First-principles data

Ge$_{4}$Se$_{3}$S [P$\bar{1}$], interstitial silver atom (Ag$_{\mathrm{i}}$), ordered alloy by r2SCAN+rVV10 => QTAIM charge of the Ag atom with the defect in the +1 charge state 0.20 e, QTAIM charge of the Ag atom with the defect in the -1 charge state 0.16 e